## monoclinic ZnAs₂
r2SCAN results
density: 5.11 g/cm³
energy above the convex hull of competing phases: 53 meV atom⁻¹
E_coh per atom: 2.56 eV per atom
lab value: density 5.08 g/cm³

## Ti6Ge3As2 (space group Ibam)
r2SCAN results
density: 6.29 g/cm³
energy above the convex hull of competing phases: 60 meV atom⁻¹
E_coh per atom: 4.94 eV per atom
total DOS at the Fermi energy: 0.54 per eV per atom

## Y₅Ge₂Te₂ (space group Cmce, No. 64)
r²SCAN+rVV10 results
density: 5.99 g/cm³
energy above the convex hull of competing phases: 66 meV atom⁻¹
E_coh per atom: 5.10 eV per atom
total DOS at the Fermi energy: 0.76 per eV per atom

## Ho₂MgSn₂ (space group P4/mbm, No. 127)
r²SCAN+rVV10 results
density: 7.69 g/cm³
energy above the convex hull of competing phases: 15 meV atom⁻¹
total DOS at the Fermi energy: 0.30 per eV per atom

## CdZn₂Te₃ (space group Cc, No. 9)
r2SCAN results
density: 5.66 g/cm³
energy above the convex hull of competing phases: 6 meV atom⁻¹
E_coh per atom: 2.37 eV per atom

## Au₂(SeO₃)₂(SeO₄) (space group Cmc2₁, No. 36)
r²SCAN+rVV10 results
density: 6.03 g/cm³
energy above the convex hull of competing phases: 8 meV atom⁻¹
E_coh per atom: 3.48 eV per atom

## PbSn3 (space group P-4m2)
r²SCAN+rVV10 results
density: 6.43 g/cm³
energy above the convex hull of competing phases: 86 meV atom⁻¹
E_coh per atom: 3.29 eV per atom
total DOS at the Fermi energy: 0.09 per eV per atom

## ErCuSe₂ (space group P3m1, No. 156)
r²SCANh results
density: 7.12 g/cm³
energy above the convex hull of competing phases: 0 meV atom⁻¹
lab value: ErCuSe2 (trigonal, P-3): density 7.06 g/cm³ (X-ray)

## Ag₂InGaTe₂Se₂ (space group C2, No. 5)
r²SCAN+rVV10 results
density: 5.86 g/cm³
energy above the convex hull of competing phases: 24 meV atom⁻¹
E_coh per atom: 3.20 eV per atom

## SiSe (space group Pnma, No. 62)
r²SCAN+rVV10 results
density: 4.03 g/cm³
energy above the convex hull of competing phases: 405 meV atom⁻¹
E_coh per atom: 3.73 eV per atom

## Sc₂OsZn (space group P4/mmm, No. 123)
r2SCAN results
density: 8.16 g/cm³
energy above the convex hull of competing phases: -28 meV atom⁻¹
E_coh per atom: 4.89 eV per atom
total DOS at the Fermi energy: 0.51 per eV per atom

## La3AlS6 (space group Cmc21)
r²SCAN+rVV10 results
density: 4.08 g/cm³
energy above the convex hull of competing phases: 18 meV atom⁻¹
E_coh per atom: 5.72 eV per atom

## Zr₄NbN₄ (space group I4/m, No. 87)
r2SCAN results
density: 7.29 g/cm³
energy above the convex hull of competing phases: 56 meV atom⁻¹
E_coh per atom: 7.05 eV per atom
total DOS at the Fermi energy: 0.33 per eV per atom

## Fe₄RhSi (space group P4/mmm, No. 123)
r2SCAN results
density: 8.26 g/cm³
energy above the convex hull of competing phases: 121 meV atom⁻¹
E_coh per atom: 4.98 eV per atom
total DOS at the Fermi energy: 0.43 per eV per atom

## RbSb₅S₈ (space group Cm, No. 8)
r²SCAN+rVV10 results
density: 4.21 g/cm³
energy above the convex hull of competing phases: 56 meV atom⁻¹
E_coh per atom: 3.25 eV per atom

## Cu₂ZnSiSeS₃ (space group Cm, No. 8)
r²SCAN+rVV10 results
density: 4.46 g/cm³
energy above the convex hull of competing phases: 9 meV atom⁻¹
E_coh per atom: 3.95 eV per atom

## Pd3Ag5 (space group Cmmm)
rev-vdW-DF2 results
density: 10.93 g/cm³
energy above the convex hull of competing phases: 7 meV atom⁻¹
total DOS at the Fermi energy: 0.34 per eV per atom

## CuAu₂AsSe₄ (space group I4̄, No. 82)
r²SCAN+rVV10 results
density: 7.43 g/cm³
energy above the convex hull of competing phases: 142 meV atom⁻¹
E_coh per atom: 3.17 eV per atom
total DOS at the Fermi energy: 0.25 per eV per atom

## YVO₄ (space group I4₁/amd, No. 141)
r²SCAN+rVV10 results
density: 4.28 g/cm³
energy above the convex hull of competing phases: -192 meV atom⁻¹
E_coh per atom: 6.78 eV per atom
lab value: density 4.22 g/cm³ (298 K)

## Ca₂Pt₆As₃ (space group P6̄2m, No. 189)
r2SCAN results
density: 12.02 g/cm³
energy above the convex hull of competing phases: 64 meV atom⁻¹
E_coh per atom: 5.00 eV per atom
total DOS at the Fermi energy: 0.33 per eV per atom

## Sr₆MgSn(BO₃)₆ (space group R3̄, No. 148)
r2SCAN results
density: 4.39 g/cm³
energy above the convex hull of competing phases: 13 meV atom⁻¹
E_coh per atom: 6.17 eV per atom

## Os2NbGa (space group Fm-3m)
r2SCAN results
density: 15.10 g/cm³
energy above the convex hull of competing phases: -47 meV atom⁻¹
E_coh per atom: 6.69 eV per atom
total DOS at the Fermi energy: 0.06 per eV per atom

## ilmenite-type MgGeO₃ (space group R3̄, No. 148)
optB86b-vdW results
density: 4.87 g/cm³
energy above the convex hull of competing phases: -9 meV atom⁻¹
lab value: density 4.97 g/cm³ (ilmenite)

## AlAsO3 (space group R-3)
r²SCAN+D4 results
density: 4.02 g/cm³
energy above the convex hull of competing phases: 2 meV atom⁻¹

## BaLa₃Te₄ (space group Cmmm, No. 65)
r²SCAN+rVV10 results
density: 6.21 g/cm³
energy above the convex hull of competing phases: 33 meV atom⁻¹
E_coh per atom: 4.99 eV per atom
total DOS at the Fermi energy: 0.58 per eV per atom

## Y₄Bi₃Te (space group I4/mmm, No. 139)
PBEsol results
density: 7.73 g/cm³
energy above the convex hull of competing phases: -2 meV atom⁻¹
total DOS at the Fermi energy: 0.27 per eV per atom

## LaHCl2 (space group P63/mmc)
rev-vdW-DF2 results
density: 3.89 g/cm³
energy above the convex hull of competing phases: -8 meV atom⁻¹

## Pd4S (space group P-421c)
r2SCAN results
density: 10.20 g/cm³
energy above the convex hull of competing phases: -2 meV atom⁻¹
E_coh per atom: 4.09 eV per atom
total DOS at the Fermi energy: 0.49 per eV per atom
lab value: density 10.27 g/cm³ (single crystal, 298 K)

## ScTi₃N₄ (space group I4/mmm, No. 139)
r2SCAN results
density: 5.14 g/cm³
energy above the convex hull of competing phases: 25 meV atom⁻¹
E_coh per atom: 6.63 eV per atom
total DOS at the Fermi energy: 0.34 per eV per atom

## KNiSbO4 (space group C2)
r²SCAN+U results
density: 4.58 g/cm³
energy above the convex hull of competing phases: 5 meV atom⁻¹

## La₃IrSn (space group Pnma, No. 62)
r2SCAN results
density: 7.27 g/cm³
energy above the convex hull of competing phases: 70 meV atom⁻¹
E_coh per atom: 5.22 eV per atom
total DOS at the Fermi energy: 0.97 per eV per atom

## RuZn₅ (space group Immm, No. 71)
r2SCAN results
density: 8.73 g/cm³
energy above the convex hull of competing phases: 28 meV atom⁻¹
E_coh per atom: 2.41 eV per atom
total DOS at the Fermi energy: 0.31 per eV per atom